Calculated properties

Ta2Ni3Ga (P63/mmc), (0001) face by r²SCAN → workfunction 4.28 eV